DFT results

C on Si's site next to interstitial O in α-quartz SiO2 in P3221 (charge 0, C1 symmetry, local vibrational mode: the 3rd highest of 5, mainly a stretch of O-O, in a phonon gap) was studied in HSE06 at r2SCAN's lattice (remark: its lab check passed, but had no case like this), where its harmonic wavenumber equals 1039 cm-1. The band of the wag of AsH2 bonded to Ge (one mode per cell) at the reacting site after the step AsH3(g) → AsH2* + H* (at the two atoms of one dimer (bare Ge and bare Ge)) on otherwise H-terminated Si(001)-2×1 (in-plane cell area of 2.4 nm²) was studied in rev-vdW-DF2 (remark: the product may have lower forms), where its harmonic wavenumber equals 567 cm-1. The band of the rock of CH3 bonded to N (the 3rd highest in wavenumber of 4 such; 4 modes per cell) at the reacting site after the step N-H* + HfCp(NMe2)3 → N-Hf(C5H5)(NMe2)2* + HNMe2 on β-Si<sub>3</sub>N<sub>4</sub>(0001) functionalized with NH<sub>2</sub> at 6.0/nm² and NH at 6.0/nm² (in-plane cell area of 1.5 nm²) was studied in rev-vdW-DF2 (remark: such values missed their lab check in r2SCAN+rVV10; the product may have lower forms), where its harmonic wavenumber (intensity-weighted mean) equals 1041 cm-1. Within r2SCAN+rVV10, the band of the skeletal bend at W bonded to five F and two O (mixed with the Hf-F stretch of F bonded to Hf and W; skeletal bend at Hf bonded to F and six O; the 2nd highest in wavenumber of 3 such; 3 modes per cell) at the reacting site after the step O-H* + WF6 → O-WF5* + HF on hydroxylated monoclinic HfO2(-111), with 2.3 terminal OH and 2.3 bridging OH per nm² (1.3 nm² cell) (remark: such values missed their lab check in r2SCAN+rVV10; the product may have lower forms; less sure, as it couples to atoms that were held) is found to have a harmonic wavenumber (intensity-weighted mean) of 424 cm-1 and a harmonic wavenumber with D in place of H of 420 cm-1.